Calculated properties

Crystal  System  Method  Remark  Hf 4f7/2 relative binding energy (substrate line set to zero) [eV]  Initial-state Hf 4f7/2 chemical shift referenced to the substrate signal [eV]  Final-state relaxation term in BE(Hf 4f7/2) − BE(substrate Hf 4f7/2) [eV]
hydroxylated monoclinic HfO2(001) surface (7.6 bridging OH/nm²)  surface Hf atom (bonded to 5 O, and to F of the adsorbate; 1.3 Å below the adsorbate-free surface's top heavy atom) beside reacted NF3 (split into NO (with O from the slab, on O) and 3 × F (on Hf)), coverage 0.95 per nm²  r²SCAN ΔSCF on r²SCAN+rVV10 geometries  its lab check passed, but had no case like this; other products may be lower; less sure for a transition metal in a compound  0.02  -0.26  0.28